- low-density a-InGaZnO4 (ρ = 5.24 g/cm³), In atom (neighbours O at 2.06, 2.13, 2.13, 2.17 and 2.21 Å; nearest metal Zn at 2.91 Å; 6.48 Å from the defect) at an O vacancy holding one H (charge 0; as H on metal; the missing O was bonded to 1 In, 1 Ga and 1 Zn; nearest metals Zn at 1.9 Å, In at 2.3 Å, Ga at 3.2 Å, In at 3.7 Å and In at 3.8 Å): LAK on r2SCAN geometries (remark: not checked against measurements; a learned potential made the glass; it may ionize in a larger cell; the isotropic part lacks core polarization; this form is never the stable one in HSE06) isotropic hyperfine constant A_iso of ¹¹⁵In 368 MHz, ¹¹⁵In A-tensor principal value (smallest by absolute value) 367 MHz, principal ¹¹⁵In hyperfine coupling constant of intermediate magnitude 367 MHz, largest-magnitude principal value of the ¹¹⁵In hyperfine tensor 369 MHz